## Mg3Sn2O7 (Cmc21)
DFT-HSE06 results
calculated least direct gap: 4.31 eV
calculated band gap with spin-orbit coupling: 4.24 eV
calculated least direct gap with spin-orbit coupling: 4.31 eV

## Ba4Ru3NbO12 (R-3m)
DFT-HSE06 results
calculated least direct gap: 1.41 eV

## Cs2TlBiF6 (Fm-3m)
DFT-HSE06 results
calculated least direct gap: 3.90 eV
calculated band gap with spin-orbit coupling: 2.75 eV
calculated least direct gap with spin-orbit coupling: 2.75 eV

## Li3NpV2S6 (C2/m)
DFT-HSE06 results
calculated least direct gap: 1.41 eV

## LiTlMgF6 (P42nm)
DFT-HSE06 results
calculated least direct gap: 5.59 eV
calculated band gap with spin-orbit coupling: 5.39 eV
calculated least direct gap with spin-orbit coupling: 5.57 eV

## RbZnInO3 (P21/m)
DFT-r2SCAN results
calculated least direct gap: 1.84 eV

## Mg6VO8 (Fm-3m)
DFT-HSE06 results
calculated least direct gap: 2.76 eV

## BaCa4Te5 (C2/m)
DFT-HSE06 results
calculated least direct gap: 2.78 eV
calculated band gap with spin-orbit coupling: 1.92 eV
calculated least direct gap with spin-orbit coupling: 2.52 eV

## CsPa(AsO4)2 (P-3m1)
DFT-r2SCAN results
calculated least direct gap: 3.11 eV
calculated band gap with spin-orbit coupling: 2.97 eV

## CsMnI3 (P63/mmc)
DFT-HSE06 results
calculated least direct gap: 3.89 eV
calculated band gap with spin-orbit coupling: 3.69 eV

## C6H12O14P2Zn (P-1)
DFT-HSE06 results
calculated least direct gap: 4.74 eV
calculated band gap with spin-orbit coupling: 4.74 eV

## PbEu(OH)2Br2 (Cm)
DFT-HSE06 results
calculated least direct gap: 1.79 eV

## POCl2F (P21/c)
r2SCAN+rVV10 results
calculated least direct gap: 5.88 eV

## InCmSe2 (R-3m)
DFT-HSE06 results
calculated least direct gap: 1.24 eV
calculated band gap with spin-orbit coupling: 1.19 eV

## NpCl3 (Cmcm)
DFT-HSE06 results
calculated least direct gap: 3.44 eV

## cerussite (PbCO3)
DFT-HSE06 results
calculated least direct gap: 4.71 eV
calculated band gap with spin-orbit coupling: 4.36 eV
calculated least direct gap with spin-orbit coupling: 4.44 eV
lab value: band gap 4.4 eV